Q: What does PBEsol give for PuPd2Si2 [I4/mmm] (+1.6% biaxial strain in the (110) plane)?
A: The cell volume per atom is 16.8 Å³/atom.

Task: estimate the PBEsol+DMFT result for MnAu5Al [P4/mmm, no. 123].
Answer: maximum long-time d-shell magnetic moment in the paramagnetic phase 3.895 μB and largest instantaneous d-electron local moment 3.964 μB

Q: What does r2SCAN give for TaWTi3C5 [R3m, no. 160]?
A: The computed band-gap energy is 0.00 eV.

Task: estimate the BEEF-vdW result for Ti3Au3Zn3Al2Ga [P-1, no. 2] (P-1 ordering, 44% unlike pairs) (remark: doubtful: it includes the strain energy of another functional's geometry).
Answer: energy per atom referenced to the P-1-ordered phase with 67% unlike pairs -1.143 meV per atom

Q: What does r2SCAN give for Li4SiGeS6 [P1]?
A: The cell volume per atom is 19.8 Å³/atom.

Q: What does r²SCAN+D3(BJ) give for C30H36Br2N2O4 [P-1, no. 2] (remark: without LO-TO splitting)?
A: The highest optical phonon frequency at Γ is 3199 cm⁻¹.

Q: What does r2SCAN give for Nb2Pt3 [I4/mmm, no. 139]?
A: The computed band-gap energy is 0.00 eV.

Q: What does PBEsol give for GaB4AsSb4 [Cm, no. 8]?
A: The formation energy from the elements is 0.32 eV atom⁻¹.

Q: What does r2SCAN give for Ti2Mo2C3 [R3m, no. 160] (lattice parameters set to Ti2Cr2C3 values)?
A: The electronic density of states near the Fermi level (within about 0.2 eV) is 0.492 states/eV per atom.

Q: What does r²SCAN+rVV10 give for V7Ru [I4/mmm] (-3% uniaxial strain along [001])?
A: The cell volume per atom is 12.9 Å³/atom.

Q: What does PET-OMat-S (machine-learned potential) give for Rh3In4 [R-3m, no. 166]?
A: The stiffness matrix element C44 is 46.13 GPa, the Poisson's ratio (Voigt–Reuss–Hill average) is 0.319, the longitudinal wave speed cL in a polycrystal is 4.334 km s⁻¹, the polycrystalline shear wave velocity is 2.236 km s⁻¹ and the Debye temperature (elastic) is 280.0 K.

Task: estimate the r2SCAN result for V5Ir [Cmmm] (-1.5% biaxial strain in the (100) plane).
Answer: computed band-gap energy 0.00 eV